First-principles data

Formula; Symmetry; Case; Theory; Electronic density of states near the Fermi level (within about 0.4 eV) [states/eV per atom]
CGaV2; P6_3/mmc, hexagonal; Ag-for-Ga substitution, site fraction 1/8; vdW-DF2; 0.700